Simulation summary

PBE0-D3(BJ) gives the gas-phase reaction TiF4 → TiF3 + F a Ti-F distance to the leaving ligand in the reactant of 1.741 Å, a total Wiberg-Mayer bond order to the leaving ligand of 0.90, a relaxed force constant of the bond that breaks of 475 N/m, a Bader charge on the leaving ligand in the reactant of -0.62 e and an electronic dissociation energy to unrelaxed fragments of 581 kJ/mol. rev-vdW-DF2 gives an adlayer of Al(CH3) on Ru(10-11) (0.93 nm² cell) a work function (1.1 per nm²) of 5.07 eV, a mean Bader charge per adsorbate (1.1 per nm²) of 1.13 e, a work function (2.2 per nm²) of 5.03 eV, a mean Bader charge per adsorbate (2.2 per nm²) of 1.13 e, a work function (5.4 per nm²) of 4.94 eV and a mean Bader charge per adsorbate (5.4 per nm²) of 1.12 e. PBEsol on HSE06 geometries predicts that interstitial B in monoclinic hafnium dioxide (charge 0, spin 1/2, about C1 symmetry, nucleus: Hf with 7 O at 2.06 to 2.36 Å and 1 B at 2.39 Å, 2.39 Å from the atom with the most spin) (remark: this charge is never the stable one) has a net spin on the atom (in its Voronoi cell) of -0.007 electrons. r2SCAN-D4//ωB97X-D3(BJ) gives the gas-phase ligand exchange SiH2I2 + Al(CH3)3 → SiH2ICH3 + Al(CH3)2I (remark: not checked against measurements) a reaction enthalpy at 298 K of -90.6 kJ/mol. DD-RSH-CAM gives interstitial Ti in zinc(II) selenide (remark: a lower state may be missing; less sure for a partly filled d or f shell; a charge may not be stable; this method missed its lab check) a transition level above valence band (+3/+2) of 0.20 eV and a transition level below conduction band (+3/+2) of 2.88 eV. RPBE ΔSCF on r2SCAN+rVV10 geometries predicts that a Co atom (bonded to 3 C and N, and to Si of the surface) of intact adsorbed Co(CO)3(NO) on CoSi2(111) (bare, Si-Co-Si termination) (surface concentration Γ = 0.91 nm⁻²) (remark: its lab check passed, but had no case like this; its calibration, in a metal, may not carry over; at best metastable, as a reacted form is lower; less sure for a transition metal in a compound) has a core-level Co 2p3/2 binding energy (from the Fermi level, calibrated to one measured line) of 779.85 eV. rev-vdW-DF2 gives the conversion of adsorbed MoO2(NH)Cl2 to adsorbed MoO2(HCl)NCl on Mo/N-terminated β-Mo2N(001) (remark: this method puts whole depositions too far uphill) a reaction energy (each species adsorbed separately) of 1.26 eV. r2SCAN-D4//ωB97X-D3(BJ) gives dissociative electron capture by gaseous Mo(OH)4 to form the Mo(OH)3⁻ anion and neutral OH (remark: not checked against measurements) a thermochemical threshold energy at 0 K of 2.95 eV. scalar-relativistic r2SCAN gives the P + Ca system (two neutral atoms in free space) (for the lowest-energy unrestricted determinant found) a net number of unpaired spins (0.15 Å apart) of 3, a net number of unpaired spins (0.2 Å apart) of 3, a net number of unpaired spins (0.25 Å apart) of 3, a net number of unpaired spins (0.3 Å apart) of 3, a net number of unpaired spins (0.35 Å apart) of 1 and a net number of unpaired spins (0.4 Å apart) of 1. r2SCAN-D4//ωB97X-D3(BJ) gives the ligand redistribution HfCl4(g) + AlH(CH3)2(g) → HfHCl3(g) + Al(CH3)2Cl(g) (remark: not checked against measurements) a reaction enthalpy at 298 K of 28.6 kJ/mol. HSE06 on r2SCAN geometries predicts that a Zn atom (neighbours O at 1.89, 1.94, 2.07 and 2.14 Å; nearest metal Ga at 2.76 Å; 2.69 Å from the defect) at an O vacancy holding two H (charge +1; as two H on metals; the missing O was bonded to 3 Ga and 1 Zn; nearest metals Ga at 1.8 Å, Ga at 2.0 Å, Ga at 2.4 Å, Zn at 2.5 Å and Ga at 3.5 Å) in non-crystalline In–Ga–Zn oxide with [In]:[Ga]:[Zn] = 1:4:1 (remark: a learned potential made the glass; the structure isn't a minimum in HSE06; this form is never the stable one in HSE06) has a net s spin on the atom (in its PAW sphere) of -0.001 electrons, a net p spin on the atom (in its PAW sphere) of -0.002 electrons and a net d spin on the atom (in its PAW sphere) of 0.000 electrons. RPBE//rev-vdW-DF2 gives the reaction Cu(dmap)* → Cu(CH3N(CH3)CH2C(CH3)O)* + H* on Al-terminated θ-CuAl2(001) (dmap: 1-dimethylamino-2-propoxide) (remark: the barrier may be too low, as DFT didn't follow the whole path) an activation barrier from the adsorbed reactant of 1.53 eV.